{"formula": "CaZn3Te4", "sg": "P-4m2", "xc": "PBEsol+U", "electron effective mass m* [m0]": 0.12}
{"formula": "CsScS2", "sg": "P63/mmc", "xc": "DFT-r2SCAN", "electron effective mass m* [m0]": 0.58}
{"formula": "BaTiP2O8", "sg": "P-3m1", "xc": "BEEF-vdW", "remark": "doubtful", "electron effective mass m* [m0]": 1.34}
{"formula": "CdGaAsSe", "sg": "R3m", "xc": "HLE16", "electron effective mass m* [m0]": 0.06}